Mn3Ni3N2 (space group C2, monoclinic) was studied in LDA, where its GBT spin-spiral twist rate equals 288 ° per nm.